DFT results

amorphous InGaZnO4 (cooled at 270 K/ps), In atom (neighbours O at 2.09, 2.11, 2.18, 2.20 and 2.31 Å; nearest metal Ga at 2.86 Å; 2.78 Å from the defect) at an O vacancy (charge +1; the missing O was bonded to 2 In, 1 Ga and 1 Zn; nearest metals In at 1.9 Å, Zn at 2.3 Å, In at 2.8 Å, Ga at 3.3 Å and Ga at 3.4 Å) by LAK on r2SCAN geometries (remark: a learned potential made the glass; it may ionize in a larger cell; this form is never the stable one in HSE06) -> net s spin on the atom (in its PAW sphere) 0.004 electrons, net p spin on the atom (in its PAW sphere) 0.000 electrons, net d spin on the atom (in its PAW sphere) 0.000 electrons
amorphous InGaZnO_x (In/Ga/Zn molar ratio 3/2/1), Zn atom (neighbours O at 1.93, 1.99, 2.01 and 2.12 Å; H at 1.68 Å; nearest metal In at 3.06 Å; 1.68 Å from the defect) at interstitial H (charge 0; as H on metal; nearest metals Zn at 1.7 Å, Ga at 2.5 Å, In at 2.8 Å, Ga at 2.9 Å and In at 2.9 Å) by LAK on r2SCAN geometries (remark: a learned potential made the glass; this form is never the stable one in HSE06) -> net s spin on the atom (in its PAW sphere) -0.015 electrons, net p spin on the atom (in its PAW sphere) -0.004 electrons, net d spin on the atom (in its PAW sphere) 0.114 electrons
amorphous InGaZnO_x (In/Ga/Zn molar ratio 1/2/1), In atom (neighbours O at 2.12, 2.13 and 2.14 Å; nearest metal In at 3.14 Å; 1.74 Å from the defect) with the most spin in its sphere at an O vacancy (charge +1; the missing O was bonded to 1 In and 2 Ga; nearest metals In at 1.7 Å, Ga at 2.0 Å, Ga at 2.0 Å, Ga at 3.6 Å and Ga at 3.8 Å) by LAK on r2SCAN geometries (remark: a learned potential made the glass; this form is never the stable one in HSE06) -> net s spin on the atom (in its PAW sphere) 0.198 electrons, net p spin on the atom (in its PAW sphere) 0.104 electrons, net d spin on the atom (in its PAW sphere) -0.007 electrons
amorphous indium-gallium oxide (1:5 In:Ga), O atom (neighbours Ga at 1.84 Å (which has 4 O), Ga at 1.99 Å (5 O), In at 2.19 Å (5 O); H at 1.93 Å; 1.93 Å from the defect) at interstitial H (charge 0; as H on metal; nearest metals Ga at 2.1 Å, Ga at 2.2 Å, Ga at 2.9 Å, Ga at 2.9 Å and In at 3.1 Å) by HSE06 on r2SCAN geometries (remark: a learned potential made the glass; the structure isn't a minimum in HSE06; this form is never the stable one in HSE06) -> net s spin on the atom (in its PAW sphere) 0.009 electrons, net p spin on the atom (in its PAW sphere) 0.166 electrons
amorphous InGaZnO_x (In/Ga/Zn molar ratio 1/3/6), Ga atom (neighbours O at 1.85, 1.86 and 1.86 Å; nearest metal Zn at 2.72 Å; 1.78 Å from the defect) with the most spin in its sphere at an O vacancy (charge +1; the missing O was bonded to 1 Ga and 2 Zn; nearest metals Zn at 1.6 Å, Ga at 1.8 Å, Zn at 2.4 Å, Zn at 2.6 Å and Ga at 2.8 Å) by r2SCAN meta-GGA (remark: a learned potential made the glass; this form is never the stable one in HSE06) -> net s spin on the atom (in its PAW sphere) 0.088 electrons, net p spin on the atom (in its PAW sphere) 0.112 electrons, net d spin on the atom (in its PAW sphere) 0.007 electrons
amorphous indium-zinc oxide (1:2 In:Zn), In atom (neighbours O at 2.04, 2.05, 2.15 and 2.15 Å; nearest metal In at 2.86 Å; 4.06 Å from the defect) at an O vacancy (charge +1; the missing O was bonded to 2 In and 2 Zn; nearest metals Zn at 2.1 Å, Zn at 2.2 Å, In at 2.3 Å, In at 2.6 Å and Zn at 3.3 Å) by r2SCAN meta-GGA (remark: a learned potential made the glass; it may ionize in a larger cell; this form is never the stable one in HSE06) -> net s spin on the atom (in its PAW sphere) 0.039 electrons, net p spin on the atom (in its PAW sphere) 0.030 electrons, net d spin on the atom (in its PAW sphere) 0.012 electrons
amorphous gallium-zinc oxide (1:2 Ga:Zn), Ga atom (neighbours O at 1.83, 1.86 and 1.90 Å; nearest metal Zn at 2.94 Å; 1.75 Å from the defect) with the most spin in its sphere at an O vacancy (charge +1; the missing O was bonded to 1 Ga and 3 Zn; nearest metals Ga at 1.7 Å, Zn at 1.8 Å, Zn at 2.6 Å, Zn at 2.6 Å and Zn at 3.5 Å) by r2SCAN meta-GGA (remark: a learned potential made the glass; this form is never the stable one in HSE06) -> net s spin on the atom (in its PAW sphere) 0.092 electrons, net p spin on the atom (in its PAW sphere) 0.102 electrons, net d spin on the atom (in its PAW sphere) 0.008 electrons
amorphous In-Zn oxide (In:Zn = 1:3), Zn atom (neighbours O at 1.91, 1.91 and 1.92 Å; H at 1.80 Å; nearest metal Zn at 2.84 Å; 1.8 Å from the defect) at an O vacancy holding two H (charge +1; as two H on metals; the missing O was bonded to 1 In and 3 Zn; nearest metals In at 1.9 Å, Zn at 2.1 Å, Zn at 2.2 Å, Zn at 2.4 Å and In at 3.3 Å) by HSE06 on r2SCAN geometries (remark: a learned potential made the glass; the structure isn't a minimum in HSE06; this form is never the stable one in HSE06) -> net s spin on the atom (in its PAW sphere) -0.008 electrons, net p spin on the atom (in its PAW sphere) 0.014 electrons, net d spin on the atom (in its PAW sphere) 0.037 electrons
amorphous InGaZnO_x (In/Ga/Zn molar ratio 1/3/2), O atom (neighbours Zn at 1.94 Å (which has 4 O), In at 2.07 Å (5 O), Zn at 2.07 Å (5 O), In at 2.12 Å (5 O); 2.98 Å from the defect) at an O vacancy (charge +1; the missing O was bonded to 1 In and 2 Zn; nearest metals In at 2.0 Å, Zn at 2.0 Å, Zn at 2.5 Å, In at 3.4 Å and In at 3.4 Å) by LAK on r2SCAN geometries (remark: a learned potential made the glass; this form is never the stable one in HSE06) -> net s spin on the atom (in its PAW sphere) 0.006 electrons, net p spin on the atom (in its PAW sphere) 0.054 electrons
amorphous Ga2O3, Ga atom (neighbours O at 1.81, 1.86, 1.89 and 1.90 Å; nearest metal Ga at 2.74 Å; 3.11 Å from the defect) at an O vacancy (charge +1; the missing O was bonded to 3 Ga; nearest metals Ga at 1.7 Å, Ga at 1.8 Å, Ga at 2.1 Å, Ga at 3.1 Å and Ga at 3.1 Å) by r2SCAN meta-GGA (remark: a learned potential made the glass; this form is never the stable one in HSE06) -> net s spin on the atom (in its PAW sphere) 0.007 electrons, net p spin on the atom (in its PAW sphere) 0.005 electrons, net d spin on the atom (in its PAW sphere) 0.001 electrons
amorphous In-Ga-Zn oxide (In:Ga:Zn = 1:1:2), In atom (neighbours O at 2.10, 2.11, 2.13, 2.16 and 2.18 Å; nearest metal Zn at 3.04 Å; 4.44 Å from the defect) at an O vacancy (charge +1; the missing O was bonded to 2 In and 2 Zn; nearest metals Zn at 1.8 Å, In at 2.2 Å, In at 2.5 Å, Zn at 2.6 Å and Ga at 3.3 Å) by HSE06 on r2SCAN geometries (remark: a learned potential made the glass; this form is never the stable one in HSE06) -> net s spin on the atom (in its PAW sphere) 0.003 electrons, net p spin on the atom (in its PAW sphere) 0.000 electrons, net d spin on the atom (in its PAW sphere) 0.000 electrons
amorphous InGaZnO_x (In/Ga/Zn molar ratio 2/1/3), In atom (neighbours O at 2.11, 2.13, 2.18, 2.22, 2.27 and 2.36 Å; nearest metal In at 3.07 Å; 4.39 Å from the defect) at an O vacancy holding one H (charge 0; as H on metal; the missing O was bonded to 2 In, 1 Ga and 1 Zn; nearest metals In at 1.7 Å, In at 1.8 Å, Ga at 2.5 Å, Zn at 2.6 Å and Zn at 3.2 Å) by LAK on r2SCAN geometries (remark: a learned potential made the glass; this form is never the stable one in HSE06) -> net s spin on the atom (in its PAW sphere) -0.001 electrons, net p spin on the atom (in its PAW sphere) -0.001 electrons, net d spin on the atom (in its PAW sphere) 0.000 electrons
amorphous In-Ga-Zn oxide (In:Ga:Zn = 5:1:6), O atom (neighbours Zn at 1.95 Å (which has 4 O), Zn at 2.07 Å (3 O), In at 2.24 Å (5 O), In at 2.30 Å (6 O); 2.66 Å from the defect) at an O vacancy holding one H (charge 0; as H on metal; the missing O was bonded to 1 In and 3 Zn; nearest metals Zn at 1.9 Å, Zn at 2.0 Å, In at 2.2 Å, Zn at 2.2 Å and Zn at 3.1 Å) by LAK on r2SCAN geometries (remark: a learned potential made the glass; it may ionize in a larger cell; this form is never the stable one in HSE06) -> net s spin on the atom (in its PAW sphere) 0.005 electrons, net p spin on the atom (in its PAW sphere) 0.026 electrons
amorphous Ga-Zn oxide (Ga:Zn = 2:1), O atom (neighbours Ga at 1.82 Å (which has 3 O), Zn at 1.96 Å (4 O), Zn at 2.15 Å (4 O), Zn at 2.26 Å (4 O); 2.37 Å from the defect) at an O vacancy (charge +1; the missing O was bonded to 2 Ga and 1 Zn; nearest metals Ga at 1.7 Å, Ga at 1.8 Å, Zn at 2.2 Å, Zn at 3.0 Å and Ga at 3.0 Å) by LAK on r2SCAN geometries (remark: a learned potential made the glass; this form is never the stable one in HSE06) -> net s spin on the atom (in its PAW sphere) 0.004 electrons, net p spin on the atom (in its PAW sphere) 0.055 electrons
amorphous In-Ga oxide (In:Ga = 2:1), In atom (neighbours O at 2.04, 2.07, 2.16, 2.19 and 2.28 Å; nearest metal In at 3.07 Å; 2.52 Å from the defect) at an O vacancy (charge +1; the missing O was bonded to 2 In and 2 Ga; nearest metals Ga at 1.8 Å, In at 2.5 Å, Ga at 2.6 Å, In at 2.8 Å and Ga at 3.4 Å) by r2SCAN meta-GGA (remark: a learned potential made the glass; it may ionize in a larger cell; this form is never the stable one in HSE06) -> net s spin on the atom (in its PAW sphere) 0.007 electrons, net p spin on the atom (in its PAW sphere) 0.007 electrons, net d spin on the atom (in its PAW sphere) 0.006 electrons
amorphous gallium-zinc oxide (1:1 Ga:Zn), O atom (neighbours Ga at 1.83 Å (which has 4 O), Zn at 2.07 Å (4 O), Zn at 2.07 Å (4 O), Zn at 2.08 Å (3 O); 3.25 Å from the defect) at an O vacancy (charge +1; the missing O was bonded to 2 Ga and 1 Zn; nearest metals Ga at 1.5 Å, Ga at 2.0 Å, Zn at 2.1 Å, Ga at 3.3 Å and Ga at 3.4 Å) by HSE06 on r2SCAN geometries (remark: a learned potential made the glass; this form is never the stable one in HSE06) -> net s spin on the atom (in its PAW sphere) 0.004 electrons, net p spin on the atom (in its PAW sphere) 0.048 electrons
amorphous InGaZnO_x (In/Ga/Zn molar ratio 1/1/4), In atom (neighbours O at 2.10, 2.11, 2.16, 2.24 and 2.25 Å; nearest metal Zn at 3.12 Å; 4.42 Å from the defect) at an O vacancy (charge +1; the missing O was bonded to 2 Ga and 2 Zn; nearest metals Ga at 1.8 Å, Ga at 1.9 Å, Zn at 2.5 Å, Zn at 2.7 Å and Zn at 3.3 Å) by r2SCAN meta-GGA (remark: a learned potential made the glass; it may ionize in a larger cell; this form is never the stable one in HSE06) -> net s spin on the atom (in its PAW sphere) 0.011 electrons, net p spin on the atom (in its PAW sphere) 0.005 electrons, net d spin on the atom (in its PAW sphere) 0.001 electrons
amorphous InGaZnO_x (In/Ga/Zn molar ratio 1/4/1), Ga atom (neighbours O at 1.80, 1.80, 1.89 and 1.89 Å; nearest metal Ga at 3.06 Å; 4.73 Å from the defect) at an O vacancy (charge +1; the missing O was bonded to 1 In, 1 Ga and 1 Zn; nearest metals In at 2.0 Å, Ga at 2.1 Å, Zn at 2.2 Å, Ga at 3.3 Å and Ga at 3.7 Å) by r2SCAN meta-GGA (remark: a learned potential made the glass; this form is never the stable one in HSE06) -> net s spin on the atom (in its PAW sphere) 0.003 electrons, net p spin on the atom (in its PAW sphere) 0.003 electrons, net d spin on the atom (in its PAW sphere) 0.001 electrons
amorphous gallium-zinc oxide (5:1 Ga:Zn), O atom (neighbours Ga at 1.78 Å (which has 3 O), Ga at 1.90 Å (5 O), Ga at 2.00 Å (5 O); 3.18 Å from the defect) at an O vacancy (charge +1; the missing O was bonded to 2 Ga and 1 Zn; nearest metals Ga at 1.9 Å, Ga at 1.9 Å, Zn at 2.6 Å, Ga at 3.1 Å and Ga at 3.3 Å) by LAK on r2SCAN geometries (remark: a learned potential made the glass; this form is never the stable one in HSE06) -> net s spin on the atom (in its PAW sphere) 0.004 electrons, net p spin on the atom (in its PAW sphere) 0.061 electrons
amorphous InGaZnO_x (In/Ga/Zn molar ratio 10/1/1), In atom (neighbours O at 2.08, 2.15, 2.16 and 2.18 Å; nearest metal In at 2.99 Å; 2.9 Å from the defect) with the most spin in its sphere at an O vacancy holding one H (charge 0; as H on metal; the missing O was bonded to 4 In; nearest metals In at 1.9 Å, In at 2.3 Å, Zn at 2.6 Å, In at 2.8 Å and In at 2.9 Å) by r2SCAN meta-GGA (remark: a learned potential made the glass; it may ionize in a larger cell; this form is never the stable one in HSE06) -> net s spin on the atom (in its PAW sphere) 0.089 electrons, net p spin on the atom (in its PAW sphere) 0.073 electrons, net d spin on the atom (in its PAW sphere) 0.010 electrons
amorphous indium-gallium oxide (1:1 In:Ga), O atom (neighbours Ga at 1.92 Å (which has 4 O), Ga at 1.97 Å (4 O), In at 2.26 Å (4 O); 2.54 Å from the defect) at an O vacancy (charge +1; the missing O was bonded to 3 In and 1 Ga; nearest metals In at 1.9 Å, In at 2.1 Å, Ga at 2.4 Å, In at 2.6 Å and In at 3.8 Å) by LAK on r2SCAN geometries (remark: a learned potential made the glass; this form is never the stable one in HSE06) -> net s spin on the atom (in its PAW sphere) 0.006 electrons, net p spin on the atom (in its PAW sphere) 0.055 electrons
amorphous indium-gallium oxide (1:2 In:Ga), O atom (neighbours Ga at 1.86 Å (which has 5 O), Ga at 1.90 Å (5 O), In at 2.12 Å (4 O); 3.18 Å from the defect) at an O vacancy (charge +1; the missing O was bonded to 1 In and 3 Ga; nearest metals In at 2.0 Å, Ga at 2.1 Å, Ga at 2.2 Å, Ga at 2.4 Å and Ga at 3.1 Å) by r2SCAN meta-GGA (remark: a learned potential made the glass; this form is never the stable one in HSE06) -> net s spin on the atom (in its PAW sphere) 0.009 electrons, net p spin on the atom (in its PAW sphere) 0.062 electrons
amorphous InGaZnO_x (In/Ga/Zn molar ratio 2/1/1), O atom (neighbours Ga at 1.83 Å (which has 4 O), Zn at 1.92 Å (3 O), Zn at 1.97 Å (3 O); 3.11 Å from the defect) at an O vacancy (charge +1; the missing O was bonded to 3 In and 1 Zn; nearest metals Zn at 1.9 Å, In at 2.0 Å, In at 2.4 Å, In at 2.7 Å and Zn at 3.5 Å) by HSE06 on r2SCAN geometries (remark: a learned potential made the glass; this form is never the stable one in HSE06) -> net s spin on the atom (in its PAW sphere) 0.005 electrons, net p spin on the atom (in its PAW sphere) 0.045 electrons